DFT results

r2SCAN+SOC gives tetragonal Ca$_3$MgCuAg (I4/mmm, no. 139) a cell volume per atom of 26.2 Å³ per atom.

DFT-r2SCAN gives Ca6AlPbO2 (Fm-3m) a cell volume per atom of 22.5 Å³ per atom.

DFT (LDA) gives trigonal Sn$_2$ZrS$_3$Se$_3$ (P3m1, no. 156) (at a pressure of 2 GPa) a cell volume per atom of 21.8 Å³ per atom.

DFT-PBEsol gives NaN3 (R-3m) a cell volume per atom of 14.7 Å³ per atom.

DFT-r2SCAN predicts that trigonal TiMoCN (P31m, no. 157) has a cell volume per atom of 10.8 Å³ per atom.

TM predicts that trigonal Ba$_3$Hf$_2$PbO$_9$ (P$\bar{3}$m1, no. 164) has a cell volume per atom of 14.9 Å³ per atom.

PET-MAD-S 1.6 (machine-learned potential) gives orthorhombic CuSnSb$_2$ (Cmmm, no. 65) a cell volume per atom of 24.1 Å³ per atom.

rVV10 gives rhombohedral ordered Sn$_{0.4}$Ge$_{0.6}$Se$_{0.2}$Te$_{0.8}$ (R3m, no. 160) ((11$\bar{2}$0) biaxial strain, ε = -0.8%) a cell volume per atom of 29.9 Å³ per atom.

DFT-r2SCAN predicts that tetragonal Nb$_3$W$_5$ (P4/mmm, no. 123) has a cell volume per atom of 16.6 Å³ per atom.

DFT-PBEsol gives monoclinic AuAs (P2$_1$/m, no. 11) a cell volume per atom of 18.5 Å³ per atom.

HSE06+D3 gives monoclinic AlSCl (P2$_1$/m, no. 11) a cell volume per atom of 25.8 Å³ per atom.

DFT-PBEsol predicts that CaLaNi2As2 (P-3m1) has a cell volume per atom of 19.3 Å³ per atom.

PET-MAD-S 1.6 (machine-learned potential) predicts that TiWCu (P4/nmm) (+1.2% biaxial strain in the (110) plane) has a cell volume per atom of 14.8 Å³ per atom.

DFT-r2SCAN gives Ta5Ru (C2/m) (-3% uniaxial strain along [010]) a cell volume per atom of 17.0 Å³ per atom.

PET-OMat-S (machine-learned potential) gives tetragonal Sr$_2$FeO$_2$F$_2$ (I4/mmm, no. 139) a cell volume per atom of 15.4 Å³ per atom.

DFT-PBEsol predicts that orthorhombic ordered Ag$_2$ZnIn$_{0.5}$Ga$_{0.5}$ (Cmmm, no. 65) ([001] axis strained uniaxially by -0.75%) has a cell volume per atom of 16.5 Å³ per atom.